When tetragonal BaTiO3 (P4mm) (-2.4% biaxial strain in the (110) plane) is calculated with HISS+SOC, the calculated E<sub>g</sub>^dir is 4.145 eV. As measured, unstrained BaTiO3 (P4mm) has a smallest direct gap of 3.05 eV (298 K, optical absorption).